According to r²SCAN+rVV10, the etch step (*CH2)SiF(CH3)2 + HCl(g) → *CH3 + SiClF(CH3)2(g) (HCl breaking the last Si-C back bond) on OH-terminated SiO2(101) (α-cristobalite, single silanols, 4.9 OH nm⁻²) (simulation box with 1.63 nm² in-plane area) has a highest occupied energy level of the slab relative to vacuum after the reaction step and removal of any gaseous product of -7.98 eV, a vacuum-aligned lowest unoccupied level of the product slab, free of gaseous products of -1.35 eV and a shift in the out-of-plane dipole per cell relative to the pre-step surface (positive toward vacuum, after reaction and loss of any volatile product) of -0.18 e Å.